First-principles data

- CaGaGeH (space group P3m1), (11-20) surface, 6.2 Å film: LAK (remark: doubtful: it includes the strain energy of another functional's geometry) E_surf 0.8 J m⁻²
- ordered Ba0.5Sr0.5AlAs (space group Pm), neutral Va_{Ba} defect, 24 atoms/cell: GGA-PBEsol average outward displacement of the defect's nearest neighbors -0.051 angstrom, max. displacement of host atoms 0.225 angstrom
- In2Ga3AlSb2As4 (space group Cm): MACE-MPA-0+D3(BJ) (machine-learned potential) polycrystalline longitudinal sound velocity 4.237 km s⁻¹, polycrystalline transverse sound velocity 2.239 km s⁻¹, Debye characteristic temperature from elastic data 249.7 K
- InGaS3 (space group R32): PET-MAD-S 1.6 (machine-learned potential) elastic stiffness constant C44 18.51 GPa, isotropic Poisson ratio (VRH) 0.364, polycrystalline longitudinal sound velocity 5.160 km s⁻¹, polycrystalline transverse sound velocity 2.389 km s⁻¹, Debye characteristic temperature from elastic data 294.3 K
- Ge3Sb2SeS2Te3 (space group Cm): r²SCAN (remark: doubtful) m_h* (harmonic average over directions) 0.201 mₑ
- In2GaAlAs3N (space group Pm): MACE-MPA-0 (machine-learned potential) ΔH_mix relative to In2GaAlN4 (Pm) and In2GaAlAs4 (Pm) 62.66 meV/atom
- Mg2CoRhNi4C2 (space group I4/mmm): GGA-PBEsol ρ 7.058 g/cm³, ⟨d_NN⟩ 2.047 angstrom, a-axis length 5.365 angstrom, cell parameter along the c axis 7.671 angstrom, mean nearest-neighbour (NN) distance of cobalt for a coordination number of 2 1.835 angstrom, mean nearest-neighbour (NN) distance of rhodium for a coordination number of 2 2.000 angstrom
- ordered Hf0.5Ti0.5Sb0.5P0.5(11-20) surface (space group P6_3mc), d_slab = 7.5 Å: GGA-PBE E_surf 1.5 J m⁻²
- ordered HfSe1.5S0.5 (space group P-3m1): PBE+D3(BJ) bulk modulus B 37 GPa
- ordered SnS0.5Se1.5 (space group P3m1), Nb_{Sn} defect (next to 6 Se), on 1 of 8 sublattice sites: r²SCAN (remark: doubtful: the moment doesn't fit the electron count, so bands are partly filled on this k-mesh) net spin magnetic moment per cell 0.867 μ_B, maximum local spin moment 0.375 μ_B
- Au (gold), Co_{Au} defect, 12.5% Co doping: GGA-PBE density of states within about 0.4 eV of the Fermi energy 0.574 states/eV per atom, spin polarization P close to the Fermi level -42.85 %, net spin magnetic moment per cell 1.948 μ_B, maximum local spin moment 1.891 μ_B
- PdCrSb2, slab model of the (10-10) surface, t ≈ 7 Å, outermost Sb atoms replaced with P: GGA-PBE total magnetic moment per atom 0.6 Bohr magnetons per atom